Computed values

Cl-transfer step from adsorbed IrCl(CO) to the Ir(111) surface, IrCl(CO)* → Ir(CO)* + Cl* | harmonic transition-state theory on r²SCAN+rVV10//rev-vdW-DF2 (remark: the same calculation in rev-vdW-DF2 missed its lab check on barriers) | log10 of the rate constant of the forward reaction in s⁻¹ at 200 °C 5.2 | log10 of the rate constant of the forward reaction in s⁻¹ at 300 °C 6.6 | log10 of the rate constant of the forward reaction in s⁻¹ at 400 °C 7.6 | log10 of the reverse rate coefficient in s⁻¹ per surface site at 300 °C, for unit coverages of the reacting species 10.4